Hf3Se5Te in R3 | vdW-DF-cx | calculated lowest direct bandgap: 1.086 eV
CoAgCu<sub>3</sub> in R3m, -3% (0001) biaxial strain | DFT-r2SCAN | cell length a: 2.537 Å | c: 32.84 Å | calculated density: 9.724 g/cm^3 | average nearest-neighbor distance: 2.533 Å | minimum distance from Co to its nearest neighbors: 2.535 Å | d<sub>max</sub> from Co to its first coordination shell: 2.546 Å
TiVO<sub>4</sub> in Pmn2<sub>1</sub>, cell parameters taken from VWO<sub>4</sub> | HISS | net spin moment: 0.2 μB per atom
ZrCo2In in Fm-3m | rev-vdW-DF2+SOC | net spin moment: 0.3 μB per atom
Cs<sub>2</sub>LiRuC<sub>6</sub>N<sub>6</sub> in Fm-3m | SCAN+rVV10 | net spin moment: 0.1 μB per atom
C<sub>5</sub>Cl<sub>3</sub>MnO<sub>5</sub>Sn in P2<sub>1</sub>/c | HSEsol | calculated bandgap energy: 4.6 eV
ScAlBr<sub>6</sub> in Fm-3m | PBEsol+SOC | orientationally averaged effective hole mass (harmonic average): 0.989 m0
ScFe<sub>2</sub>Ga<sub>4</sub> in I4/mmm, under 8 GPa | PBEsol+DMFT | long-time d-shell moment in the paramagnet (maximum over sites): 1.143 μ_B | highest instantaneous on-site magnetic moment of the d electrons: 2.001 μ_B | quasiparticle mass enhancement: 2.804
Co<sub>10</sub>CuPd in P-6m2 | DFT-PBEsol | formation enthalpy: 0.1 eV per atom
Mg<sub>5</sub>HgSSe<sub>5</sub> in R3 | DFT-r2SCAN | formation enthalpy: -1.3 eV per atom
IrAuS4 in P2/m, +2.25% biaxial strain in the (001) plane | DFT-HSE06 | calculated lowest direct bandgap: 1.674 eV | orientationally averaged effective hole mass (harmonic average): 0.759 m0 | E(ε) − E(0): 12.15 meV atom⁻¹ | mean in-plane stress (negative in compression): 4.422 GPa
Au<sub>2</sub>InPd<sub>7</sub>Sn<sub>2</sub> in Cm | DFT-r2SCAN | formation enthalpy: -0.3 eV per atom